{"formula": "rhombohedral CaZn₇Ni₈O₁₆", "sg": "#166", "case": "temperature: 300", "xc": "r2SCAN+U", "remark": "without scattering by spins", "phonon thermal conductivity κph in the direction where it is highest, from the Boltzmann equation with r2SCAN+U at room temperature [W m-1 K-1]": 7.32, "average κL at room temperature without isotope scattering (r2SCAN+U, phonon BTE) [W m-1 K-1]": 7.25, "κph,a (300 K, r2SCAN+U BTE) [W m-1 K-1]": 7.11, "r2SCAN+U phonon thermal conductivity in the b direction at room temperature from the Boltzmann transport equation [W m-1 K-1]": 7.11, "c-axis lattice thermal conductivity at room temperature from the Boltzmann transport equation with r2SCAN+U [W m-1 K-1]": 7.32}